DFT results

compound & case & theory & remark & thermodynamic threshold (T = 0 K) [eV] \\
\hline
gas-phase dissociative ionization e⁻ + Cu(nacnac)(NCMe) → Cu(NCMe) + nacnac⁺ (rearranged) + 2 e⁻ & NCMe: acetonitrile, nacnac: N,N'-dimethyl-2,4-pentanediiminato & r2SCAN-D4//ωB97X-D3(BJ) & not checked against measurements & 8.87 \\
gas-phase dissociative ionization e⁻ + PdCl2(tmeda) → PdCl(tmeda)⁺ + Cl + 2 e⁻ & tmeda: tetramethylethylenediamine & r2SCAN-D4//ωB97X-D3(BJ) & not checked against measurements & 9.71 \\